AuSnAs (R3m) was studied in PBEsol, where its bulk modulus equals 48 GPa.
trigonal ZnBa₂F₆ (P3̄m1) was studied in PBEsol, where its bulk modulus equals 78 GPa.
Within PET-OMAD-S (machine-learned potential), NaLiBe2Sb2 (P-3m1) is found to have a bulk modulus of 37 GPa.
cubic Al₄CaSrO₈ (F4̄3m) was studied in rigid-ion Morse (force field), where its bulk modulus equals 174 GPa.
Fe4Al3Ge (P4/mmm) was studied in PET-OMat-S (machine-learned potential), where its bulk modulus equals 166 GPa.
rhombohedral Zn₂Ti₂C (R3̄m) was studied in MACE-MPA-0 (machine-learned potential), where its bulk modulus equals 106 GPa.
monoclinic Al₆NbTi (C2/m) was studied in SevenNet-l3i5 (machine-learned potential), where its bulk modulus equals 121 GPa.
Within PBEsol, NbMn (Pm-3m) is found to have a bulk modulus of 239 GPa.
Within SevenNet-l3i5 (machine-learned potential), tetragonal Al₃CoRu₂ (P4/mmm) is found to have a bulk modulus of 207 GPa.
orthorhombic Ga₂V₆C (Immm) was studied in PET-OMat-S (machine-learned potential) (remark: doubtful: the cell is unstable against strain in DFT), where its bulk modulus equals 184 GPa.
cubic RhMoZr₂ (Fm3̄m) was studied in PET-OMAD-S (machine-learned potential), where its bulk modulus equals 156 GPa.
rhombohedral B₅P₃BiSb (R3m) was studied in PET-OMat-S (machine-learned potential), where its bulk modulus equals 121 GPa.
Within PBEsol, orthorhombic SnZnAuZr (Pmmm) is found to have a bulk modulus of 121 GPa.
Within SevenNet-l3i5 (machine-learned potential), trigonal AlRuW (P3₁12) (remark: doubtful: the cell is unstable against strain in DFT) is found to have a bulk modulus of 210 GPa.
orthorhombic Al₃Cu₆MoTa₂ (Cmmm) was studied in MACE-MPA-0 (machine-learned potential), where its bulk modulus equals 161 GPa.
Within PET-MAD-S 1.6 (machine-learned potential), Ga2SnTe (I-42d) is found to have a bulk modulus of 40 GPa.
Within HSE06, orthorhombic InSr₂Si (Amm2) is found to have a bulk modulus of 37 GPa.
hexagonal AgCu₃ (P6̄m2) was studied in HSE06, where its bulk modulus equals 110 GPa.
cubic Sn₂Ca₆O (Fm3̄m) was studied in SevenNet-l3i5 (machine-learned potential), where its bulk modulus equals 35 GPa.
Within PET-OMAD-S (machine-learned potential), triclinic Cd₂Zn₃BeS₄Se₂ (P1) is found to have a bulk modulus of 68 GPa.
monoclinic HgZn₂Se₂Te (Cm) was studied in Stillinger-Weber (force field), where its bulk modulus equals 64 GPa.
Within HSE06+D3(BJ), monoclinic Ti₄AsPS₄ (P2/m) is found to have a bulk modulus of 70 GPa.
Within PBEsol, LiCu2P2 (I4/mmm) is found to have a bulk modulus of 103 GPa.
Within PBEsol, tetragonal VZnAgS₄ (I4̄) is found to have a bulk modulus of 32 GPa.